DFT results

## one Zn atom filling a monovacancy 4.0 Å beneath the Rh(110) surface
rev-vdW-DF2 results
remark: run without spin, though it may be magnetic
h_Zn above the clean-surface top atomic plane: -3.91 Å
deviation of the zinc atom from the regular lattice position: 0.04 Å
minimum Zn–Rh interatomic distance: 2.67 Å
Zn Bader charge: 0.47 e
largest host-lattice atomic displacement u_max: 0.02 Å

## one Zn atom filling a single Si vacancy 2.1 Å beneath the Sc-terminated (010) facet of ScSi, axes c < a < b
rev-vdW-DF2 results
remark: run without spin, though it may be magnetic
h_Zn above the clean-surface top atomic plane: -2.04 Å
deviation of the zinc atom from the regular lattice position: 0.04 Å
minimum Zn–Si interatomic distance: 2.48 Å
minimum Zn–Sc interatomic distance: 2.78 Å
Zn Bader charge: -1.14 e
largest host-lattice atomic displacement u_max: 0.03 Å

## Si-terminated NbSi2(10-12) slab with Zn substituted at one Si site 0.4 Å below the surface
rev-vdW-DF2 results
h_Zn above the clean-surface top atomic plane: -0.17 Å
deviation of the zinc atom from the regular lattice position: 0.26 Å
minimum Zn–Si interatomic distance: 2.64 Å
minimum Zn–Nb interatomic distance: 2.77 Å
Zn Bader charge: -0.09 e
largest host-lattice atomic displacement u_max: 0.07 Å

## one zinc atom incorporated on the aluminum sublattice in the outermost plane of the aluminum-terminated (110) face of Al3Ta
rev-vdW-DF2 results
h_Zn above the clean-surface top atomic plane: -0.02 Å
deviation of the zinc atom from the regular lattice position: 0.02 Å
minimum Zn–Al interatomic distance: 2.60 Å
minimum Zn–Ta interatomic distance: 2.84 Å
Zn Bader charge: -0.57 e
largest host-lattice atomic displacement u_max: 0.05 Å

## one Zn atom filling a single Ir vacancy 0.8 Å beneath the Si-terminated (011) facet of IrSi, c > a > b cell setting
rev-vdW-DF2 results
h_Zn above the clean-surface top atomic plane: -0.57 Å
deviation of the zinc atom from the regular lattice position: 0.38 Å
minimum Zn–Si interatomic distance: 2.49 Å
minimum Zn–Ir interatomic distance: 2.69 Å
Zn Bader charge: 0.36 e
largest host-lattice atomic displacement u_max: 0.31 Å

## Zn in place of one W atom 4.4 Å below the W(110) surface
rev-vdW-DF2 results
h_Zn above the clean-surface top atomic plane: -4.45 Å
deviation of the zinc atom from the regular lattice position: 0.03 Å
minimum Zn–W interatomic distance: 2.75 Å
Zn Bader charge: 0.00 e
largest host-lattice atomic displacement u_max: 0.05 Å

## tetragonal MoSi2(110) surface (Mo/Si-terminated) containing one Zn-on-Si point defect at a depth of 2.3 Å
rev-vdW-DF2 results
h_Zn above the clean-surface top atomic plane: -2.25 Å
deviation of the zinc atom from the regular lattice position: 0.03 Å
minimum Zn–Si interatomic distance: 2.55 Å
minimum Zn–Mo interatomic distance: 2.67 Å
Zn Bader charge: 0.05 e
largest host-lattice atomic displacement u_max: 0.14 Å

## Zn in place of one Co atom 2.1 Å below the Al/Co-terminated CoAl(110) surface
rev-vdW-DF2 results
h_Zn above the clean-surface top atomic plane: -1.93 Å
deviation of the zinc atom from the regular lattice position: 0.21 Å
minimum Zn–Al interatomic distance: 2.54 Å
minimum Zn–Co interatomic distance: 2.62 Å
Zn Bader charge: -0.61 e
largest host-lattice atomic displacement u_max: 0.28 Å

## one Zn atom filling a single Ru vacancy 1.3 Å beneath the Al-terminated (100) facet of RuAl
rev-vdW-DF2 results
h_Zn above the clean-surface top atomic plane: -1.49 Å
deviation of the zinc atom from the regular lattice position: 0.23 Å
minimum Zn–Al interatomic distance: 2.61 Å
minimum Zn–Ru interatomic distance: 2.75 Å
Zn Bader charge: -0.44 e
largest host-lattice atomic displacement u_max: 0.13 Å

## one Zn atom filling a monovacancy 4.7 Å beneath the Al(111) surface
rev-vdW-DF2 results
h_Zn above the clean-surface top atomic plane: -4.67 Å
deviation of the zinc atom from the regular lattice position: 0.03 Å
minimum Zn–Al interatomic distance: 2.82 Å
Zn Bader charge: -0.51 e
largest host-lattice atomic displacement u_max: 0.01 Å

## one Zn atom filling a monovacancy 3.7 Å beneath the Cu(110) surface
rev-vdW-DF2 results
h_Zn above the clean-surface top atomic plane: -3.72 Å
deviation of the zinc atom from the regular lattice position: 0.02 Å
minimum Zn–Cu interatomic distance: 2.56 Å
Zn Bader charge: 0.22 e
largest host-lattice atomic displacement u_max: 0.04 Å

## one Zn atom filling a monovacancy 2.1 Å beneath the Ru(0001) surface
rev-vdW-DF2 results
h_Zn above the clean-surface top atomic plane: -2.09 Å
deviation of the zinc atom from the regular lattice position: 0.03 Å
minimum Zn–Ru interatomic distance: 2.63 Å
Zn Bader charge: 0.32 e
largest host-lattice atomic displacement u_max: 0.03 Å

## Zn_Ti point defect 4.2 Å beneath the Al-terminated (110) surface of γ-TiAl, planes indexed using the cell with four atoms
rev-vdW-DF2 results
h_Zn above the clean-surface top atomic plane: -4.14 Å
deviation of the zinc atom from the regular lattice position: 0.01 Å
minimum Zn–Ti interatomic distance: 2.73 Å
minimum Zn–Al interatomic distance: 2.84 Å
Zn Bader charge: -0.70 e
largest host-lattice atomic displacement u_max: 0.10 Å

## one zinc atom incorporated on the silicon sublattice in the outermost plane of the silicon-terminated (110) face of Mo3Si
rev-vdW-DF2 results
h_Zn above the clean-surface top atomic plane: 0.21 Å
deviation of the zinc atom from the regular lattice position: 0.22 Å
minimum Zn–Mo interatomic distance: 2.67 Å
Zn Bader charge: -0.15 e
largest host-lattice atomic displacement u_max: 0.09 Å